Calculations on Sr2HfSnO6 (Fm-3m) with r²SCAN yield a lattice constant a of 8.175 Å, a density of 6.911 g/cm³ and a mean distance to the nearest neighbour of 2.208 Å.
With GGA-PBEsol, we obtain for cubic SrIr2 (#227) a lattice constant a of 7.648 Å, a density of 14.02 g/cm³ and a mean distance to the nearest neighbour of 2.859 Å. Experimentally, it has a = 7.684 Å (MgCu2 type).
With GGA-PBEsol, we obtain for Cs2PbSnBr5Cl (Amm2) a lattice constant a of 5.841 Å, a lattice constant b of 11.65 Å, a lattice constant c of 11.37 Å, a density of 4.409 g/cm³ and a mean distance to the nearest neighbour of 3.064 Å.
With GGA-PBEsol, we obtain for tetragonal TaRuCoAl (#99) a lattice constant a of 3.069 Å, a lattice constant c of 5.791 Å, a density of 11.20 g/cm³ and a mean distance to the nearest neighbour of 2.588 Å.